formula	space group	system	method	remark	result
CoNi5O8	No. 216	-2% equibiaxial strain in (111)	HSE	doubtful	largest spin moment on one atom 2.905 μB
Ir4Rh5Ni	P4/mmm	-	r²SCAN	-	lattice constant a 2.701 Å; lattice constant c 18.73 Å; density 16.30 g/cm³; mean distance to the nearest neighbour 2.658 Å
Na2HgMnCl6	R3	spins ferromagnetic	r²SCAN	-	lattice constant a 6.787 Å; lattice constant c 17.95 Å; density 3.577 g/cm³; mean distance to the nearest neighbour 2.586 Å
RhCo6Al	P-6m2	-	GGA-PBEsol	-	density of states within about 0.2 eV of the Fermi level 1.190 states/eV per atom; spin polarisation near the Fermi level -51.87 %; largest spin moment on one atom 1.550 μB
Ba3GeO	Pm-3m	-	HSE	without LO-TO splitting	top optical phonon 185 cm⁻¹
ordered Mg0.4Zn0.6O	No. 44	-3% equibiaxial strain in (001)	r²SCAN	-	longest distance from Mg to its first shell of neighbours 1.955 Å; strain normal to the (001) plane 4.311 %
Ir6LiAl5	No. 65	-	GGA-PBEsol	-	energy of formation -0.88 eV per atom
TaPd7	No. 139	(110) in-plane biaxial strain of +3%, no out-of-plane cell relaxation	r²SCAN	-	mean distance to the nearest neighbour 2.774 Å; shortest distance from Pd to its first shell of neighbours 2.766 Å; longest distance from Pd to its first shell of neighbours 2.928 Å
W3Se2Te4	P3m1	+1.6% uniaxial strain along [1-100]	rev-vdW-DF2	-	volume 24.8 Å³ per atom
Mo3RuCN	No. 44	+1% [100] uniaxial strain, lateral dimensions fixed	r²SCAN	doubtful: the average over energy may be far from the value at the Fermi level itself, and can even change the other way	density of states within about 0.2 eV of the Fermi level 0.655 states/eV per atom
HfZrOsCo	No. 216	-	GGA-PBEsol	-	elastic Debye temperature 321.4 K
Ir3Au5	No. 123	-	GGA-PBEsol	-	energy of formation 0.39 eV per atom
TaTi5	No. 191	-	GGA-PBEsol	-	energy of formation 0.03 eV per atom
C3H3N7S3	No. 2	-	DFT-LDA	doubtful	mean electron mass 1.34 electron masses
Zn4AlGaO7	No. 194	-3% equibiaxial strain in (0001)	r²SCAN	-	mean electron mass 0.26 electron masses
ordered Lu2In0.5Ga0.5N	No. 187	-	r2SCAN+SOC	-	density of states within about 0.2 eV of the Fermi level 0.439 states/eV per atom
Ba3NbFe2S9	No. 164	at a pressure of 2 GPa	HSE	-	computed band gap 0.00 eV
PdSnS4	No. 10	-	LDA (VWN)	-	density of states within about 0.2 eV of the Fermi level 0.084 states/eV per atom
La2CoGa8	No. 123	-	r²SCAN	-	energy of formation -0.43 eV per atom
Sc2Pt2Al	No. 71	-	PET-OMat-S (machine-learned potential)	-	volume 18.5 Å³ per atom
Zr2PtNiSi4	No. 6	-	DFT-LDA	-	density of states within about 0.4 eV of the Fermi level 0.519 states/eV per atom
C23H12F3NO6S4	No. 2	-	DFT-LDA	-	computed smallest direct gap 0.893 eV
La2Mo4O15	No. 14	+1% equibiaxial strain in (001)	r2SCAN+rVV10	-	computed band gap 3.68 eV
Ca2Mo2NO5	No. 123	fixed Sr2Mo2NO5 cell	HSE	-	computed band gap 0.00 eV